First-principles data

compound	space group	system	functional	remark	result	experiment
rhombohedral Ni4AuCuSn2	R-3m	Al_{Ni} (next to 3 Au, 1 Cu, 6 Ni and 4 Sn), substituted fraction x = 1/16	DFT-PBEsol	-	substitution energy 0.23 eV	-
orthorhombic VW3(010) surface	Cmmm	4.4 Å thick	DFT-r2SCAN	-	mean nearest-neighbor separation 2.574 angstrom; film thickness (nucleus to nucleus) 2.092 angstrom; separation of the closest pair of atoms 2.522 angstrom	-
cubic dicopper oxide(111) surface	Pn-3m	9.9 Å thick	DFT-HSE06	-	calculated electronic band gap 1.84 eV	bulk Cu2O (Pn-3m): band gap 2.17 eV (0 K, direct)
trigonal VMo3N4	P-3m1	-	vdW-DF-cx	-	density of states within about 0.4 eV of the Fermi energy 0.446 states/eV per atom	-
rhombohedral TiCrC2	R-3m	-	WC	-	density of states within about 0.4 eV of the Fermi energy 0.606 states/eV per atom	-
tetragonal Ta2W	P4/mmm	-	DFT-r2SCAN	-	a-axis length 3.246 angstrom; cell length c 9.841 angstrom	-
monoclinic ordered Ga0.5Al0.5Sb	Pm	Va_{Al}⁰ (site 1 of 3), pure-element reservoirs, 24-atom supercell	DFT-PBEsol	-	ΔE_f 2.12 eV	-
indium(III) antimonide-I(110) surface	-	13.7 Å thick	DFT-r2SCAN	doubtful: it includes the strain energy of another functional's geometry	surface energy σ 0.44 J m-2	-
orthorhombic ScTaNb2Re2	Imm2	Zr_{Nb}, 12.5% Zr doping	DFT-PBE	-	a-axis length 5.298 angstrom; cell length b 5.496 angstrom; cell length c 7.533 angstrom; doped-site bond distance d_avg, averaged over the 6 nearest neighbours 2.737 angstrom; relative change in volume per atom 0.828 %	-
tetragonal bismuth(III) arsenate(001) surface	I41/a	8.7 Å thick	DFT-HSE06	-	E_vac − E_VBM 8.18 eV	-
Ta3Te5S	-	ultrathin sheet	DFT (LDA)	doubtful	vacuum work function 4.77 eV	-
orthorhombic TaMo	Cmmm	-	DFT (LDA)	-	density of states within about 0.4 eV of the Fermi energy 0.723 states/eV per atom	-
cubic ordered Na0.75Li0.25I	P-43m	Va_{Li}⁰, pure-element reservoirs, 32-atom supercell	DFT-PBE	-	ΔE_f 3.68 eV	-
In4Te2SeS	P3m1	neutral In-on-Se antisite, 32-atom cell	PBE+D3(BJ)	doubtful: the moment doesn't fit the electron count, so bands are partly filled on this k-mesh	total magnetic moment per cell 0.557 Bohr magnetons; highest spin moment of any atom 0.076 Bohr magnetons	-
tetragonal ordered Ta0.5Nb0.5Te4	P422	-	DFT-PBEsol	doubtful: the cell and its end members may not have kept one structure	energy of mixing ΔE_mix (reference states: NbTe4 and TaTe4, both in space group P4/mcc) -0.858 meV per atom	-
hexagonal AgCuAl2O4	P-6m2	-	SevenNet-l3i5 (machine-learned potential)	-	bulk modulus B_0 157 GPa	-